## (1 2 -1) Y11Nb3O24 surface (P1), outermost layer O, subsurface O, O and 5 O, from the bulk band edges
r²SCAN results
valence band maximum below the vacuum level: 6.36 eV